Calculated properties

According to DFT (r2SCAN), a near-interface O vacancy in interface model 3 of SiO₂ on Si(001) (a-SiO₂ side, 2.7 Å from interface 1, site with 2 Si nearest neighbors) (remark: one site in one model; shallow levels aren't counted) has a Fermi-level-independent charge state within the band gap of Si of 0.00 e.
According to DFT (PBEsol), randomly distributed B interstitials in tungsten (Im-3m, cubic) (concentration of 12.0 per 100 host sites) has a root-mean-square displacement of atoms from their ideal lattice positions of 0.24 Å, a largest principal strain against the perfect crystal at equal volume (in any cell, uncertain by up to 2 points) of 1.2 % and an average number of tungsten atoms coordinating an interstitial of 6.1.